DFT results

ZrWSi, (001) film, about 8 Å thick (on the ordered crystal's own axes), with Ti for the outermost Zr by r²SCAN -> electronic DOS in a window of about ±0.2 eV centered on the Fermi energy 0.674 states/eV per atom
LaAlGe, (110) film, about 8 Å thick, with In for the outermost Al by r²SCAN+rVV10 -> electronic DOS in a window of about ±0.2 eV centered on the Fermi energy 0.478 states/eV per atom
(001) Ca3Zn2Si4 surface [C2/m, no. 12], 16.2-Å-thick slab by HISS -> electronic DOS in a window of about ±0.2 eV centered on the Fermi energy 0.297 states/eV per atom
MgSnP, thin film exposing the (100) face, ca. 9 Å thick, in the ordered crystal's own setting, outermost Mg sites occupied by In by rVV10 (remark: doubtful) -> electronic DOS in a window of about ±0.2 eV centered on the Fermi energy 0.572 states/eV per atom
SrZn2In [R3m] by vdW-DF3-opt1 -> electronic DOS in a window of about ±0.2 eV centered on the Fermi energy 0.452 states/eV per atom, average band velocity magnitude at EF 6.308 10⁵ m/s
Pd3Te2 [Cmcm] by HSE06 -> electronic DOS in a window of about ±0.2 eV centered on the Fermi energy 0.490 states/eV per atom
Pd5Cu4 [I4/mmm] by r²SCAN -> electronic DOS in a window of about ±0.2 eV centered on the Fermi energy 0.694 states/eV per atom
Nb8W [I4/mmm, no. 139] by HSE06 -> electronic DOS in a window of about ±0.2 eV centered on the Fermi energy 1.075 states/eV per atom
CoAg3Cu2 [P3m1, no. 156] by PBEsol -> electronic DOS in a window of about ±0.2 eV centered on the Fermi energy 0.567 states/eV per atom, degree of spin polarisation around EF -48.70 %, Hill-averaged shear modulus GH 46.33 GPa, VRH Young's modulus 125.6 GPa, elastic constant C11 230.7 GPa, elastic constant C12 119.4 GPa
(100) SrCeI4 surface [C2/c, no. 15], 4.2-Å-thick slab by PBEsol (remark: doubtful) -> electronic DOS in a window of about ±0.2 eV centered on the Fermi energy 1.542 states/eV per atom
ScAgAs2, thin film exposing the (101) face, ca. 11 Å thick, in the ordered crystal's own setting, outermost Ag sites occupied by Cd by PBEsol (remark: doubtful) -> electronic DOS in a window of about ±0.2 eV centered on the Fermi energy 0.298 states/eV per atom
Rh5Cu [P4/mmm, no. 123] by rev-vdW-DF2 -> electronic DOS in a window of about ±0.2 eV centered on the Fermi energy 1.317 states/eV per atom
(110) InSn surface [I41/amd, no. 141], 8.6-Å-thick slab by LDA (remark: doubtful) -> electronic DOS in a window of about ±0.2 eV centered on the Fermi energy 0.507 states/eV per atom
MnIr2Al4, thin film exposing the (0001) face, ca. 13 Å thick, in the ordered crystal's own setting, outermost Al sites occupied by Sn by r²SCAN -> electronic DOS in a window of about ±0.2 eV centered on the Fermi energy 0.471 states/eV per atom, degree of spin polarisation around EF -17.16 %, highest spin moment of any atom 3.578 Bohr magnetons
Fe5As [Cmmm], (010) surface, 11.8 Å film by PBEsol -> electronic DOS in a window of about ±0.2 eV centered on the Fermi energy 0.973 states/eV per atom, degree of spin polarisation around EF -10.29 %, highest spin moment of any atom 2.622 Bohr magnetons
(11-20) Cr2ZnC surface [R-3m, no. 166], 8.4-Å-thick slab by N12 -> electronic DOS in a window of about ±0.2 eV centered on the Fermi energy 0.944 states/eV per atom, degree of spin polarisation around EF 21.70 %, highest spin moment of any atom 2.555 Bohr magnetons